{"formula": "La4N2O3", "sg": "C2/m", "xc": "HSE06 hybrid DFT", "mean distance from La to its 3 nearest neighbours [Å]": 2.390}
{"formula": "LaSc3N2O3", "sg": "Cm", "xc": "HSE06 hybrid DFT", "mean distance from La to its 3 nearest neighbours [Å]": 2.341, "mean distance from Sc to its 3 nearest neighbours [Å]": 2.108}